Computed values

formula; case; expt.; method; theoretical electronic band gap [eV]
A15 Ta3Sn; under biaxial strain of +2.4% in the (001) plane; unstrained Ta3Sn (A15, Pm-3n): band gap = 0 eV (a metal, no gap); PBEsol; 0.00